Calculations on an In atom (with a share of the trapped electrons; neighbours O at 2.20, 2.23, 2.26 and 2.45 Å; nearest metal Zn at 2.65 Å; 3.23 Å from the defect) at interstitial H (charge -1; as a hydroxyl; nearest metals Zn at 2.5 Å, Zn at 2.6 Å, In at 2.8 Å, Ga at 3.0 Å and In at 3.2 Å) in amorphous In-Ga-Zn oxide (In:Ga:Zn = 2:1:3) with HSE06 on r2SCAN geometries (remark: such values missed their lab check, which had only other elements; a learned potential made the glass; it may ionize in a larger cell; metals trap two of the electrons, and in HSE06 such forms are almost never as stable as charge +1; includes a lasting rearrangement of the glass) yield a QCC C_Q for In-115 of -321 MHz and an asymmetry ηQ of the quadrupole coupling tensor of 0.40.
With r2SCAN, we obtain for an In atom (bonded to 6 O; 3.97 Å from the defect) at interstitial H (charge -1; as H on metal; nearest metals In at 1.8 Å, In at 1.9 Å, In at 2.9 Å, In at 3.0 Å and Ga at 3.7 Å) in amorphous In-Ga oxide (In:Ga = 2:1) (remark: such values missed their lab check, which had only other elements; a learned potential made the glass; usually not the lowest form at this charge) a QCC C_Q for In-115 of 247 MHz and an asymmetry ηQ of the quadrupole coupling tensor of 0.60.
Calculations on an In atom (bonded to 5 O at 2.10 to 2.23 Å) in amorphous In-Zn oxide (In:Zn = 5:1) (defect-free, quenched sample 3) with LAK on r2SCAN geometries (remark: such values missed their lab check, which had only other elements; a learned potential made the glass) yield a QCC C_Q for In-115 of 136 MHz.
Calculations on an In atom (bonded to 6 O at 2.13 to 2.49 Å) in non-crystalline In-Ga oxide of metal composition In:Ga = 3:1 (pristine structure from quench run 6) with r2SCAN with semicore states (remark: such values missed their lab check, which had only other elements; a learned potential made the glass) yield a QCC C_Q for In-115 of 272 MHz.
With HSE06 on r2SCAN geometries, we obtain for an In atom (bonded to 5 O; 3.69 Å from the defect) at an O vacancy (charge 0; the missing O was bonded to 1 In and 2 Zn; nearest metals Zn at 1.7 Å, In at 1.8 Å, Zn at 2.4 Å, In at 3.5 Å and In at 3.5 Å) in non-crystalline In-Zn oxide of metal composition In:Zn = 2:1 (remark: such values missed their lab check, which had only other elements; a learned potential made the glass; includes a lasting rearrangement of the glass) a QCC C_Q for In-115 of 215 MHz.
Calculations on an In atom (bonded to 4 O; to 5 O without the defect; 2.37 Å from the defect) at an O vacancy (charge 0; the missing O was bonded to 2 In and 1 Ga; nearest metals In at 1.6 Å, Ga at 1.7 Å, In at 2.4 Å, Zn at 3.3 Å and In at 3.6 Å) in amorphous 5:1:6 indium-gallium-zinc oxide with r2SCAN (remark: such values missed their lab check, which had only other elements; a learned potential made the glass; it may ionize in a larger cell) yield a QCC C_Q for In-115 of -226 MHz and an asymmetry ηQ of the quadrupole coupling tensor of 0.14.
With r2SCAN, we obtain for an In atom (bonded to 5 O; 3.71 Å from the defect) at an O vacancy holding one H (charge -1; as H on metal; the missing O was bonded to 2 In and 2 Zn; nearest metals In at 1.6 Å, In at 2.0 Å, Zn at 2.1 Å, Zn at 3.2 Å and Zn at 3.5 Å) in amorphous 5:1:3 indium-gallium-zinc oxide (remark: such values missed their lab check, which had only other elements; a learned potential made the glass; metals trap two of the electrons, and in HSE06 such forms are almost never as stable as charge +1; the sign means little, as η is near 1) a QCC C_Q for In-115 of 86 MHz and an asymmetry ηQ of the quadrupole coupling tensor of 0.98.
With HSE06 on r2SCAN geometries, we obtain for an In atom (bonded to 6 O; 3.02 Å from the defect) at interstitial H (charge -1; as H on metal; nearest metals In at 1.9 Å, In at 2.0 Å, In at 2.8 Å, In at 3.0 Å and In at 3.3 Å) in amorphous In2O3 (remark: such values missed their lab check, which had only other elements; a learned potential made the glass; usually not the lowest form at this charge) a QCC C_Q for In-115 of -278 MHz.
Calculations on an In atom (bonded to 6 O; 3.63 Å from the defect) at an O vacancy (charge 0; the missing O was bonded to 4 In; nearest metals In at 1.6 Å, In at 1.9 Å, In at 2.0 Å, In at 2.7 Å and In at 3.6 Å) in amorphous 4:1:1 indium-gallium-zinc oxide with r2SCAN (remark: such values missed their lab check, which had only other elements; a learned potential made the glass) yield a QCC C_Q for In-115 of -240 MHz and an asymmetry ηQ of the quadrupole coupling tensor of 0.71.
Calculations on an In atom (bonded to 5 O; 3.19 Å from the defect) at interstitial H (charge +1; as a hydroxyl; nearest metals Ga at 2.5 Å, In at 2.6 Å, Ga at 2.7 Å, Ga at 2.8 Å and In at 3.2 Å) in amorphous In-Ga oxide (In:Ga = 1:2) with LAK on r2SCAN geometries (remark: such values missed their lab check, which had only other elements; a learned potential made the glass) yield a QCC C_Q for In-115 of 208 MHz.
Calculations on an In atom (bonded to 5 O; 3.66 Å from the defect) at interstitial H (charge +1; as a hydroxyl; nearest metals In at 2.5 Å, Ga at 2.5 Å, Ga at 2.7 Å, Ga at 3.1 Å and Ga at 3.1 Å) in non-crystalline In-Ga oxide of metal composition In:Ga = 1:1 with LAK on r2SCAN geometries (remark: such values missed their lab check, which had only other elements; a learned potential made the glass; includes a lasting rearrangement of the glass) yield a QCC C_Q for In-115 of 84 MHz.
Calculations on an In atom (bonded to 5 O; 3.70 Å from the defect) at an O vacancy (charge 0; the missing O was bonded to 1 In, 1 Ga and 1 Zn; nearest metals Zn at 1.6 Å, Ga at 1.6 Å, In at 2.2 Å, Ga at 3.2 Å and Ga at 3.7 Å) in amorphous 3:2:1 indium-gallium-zinc oxide with HSE06 on r2SCAN geometries (remark: such values missed their lab check, which had only other elements; a learned potential made the glass) yield a QCC C_Q for In-115 of -120 MHz.